First-principles data

- RbSnTe2F (space group P21/m), on the lattice of RbSnSe2F: r²SCAN mean distance to the nearest neighbour 2.498 Å, mean distance from the Te site to its first shell of neighbours 2.904 Å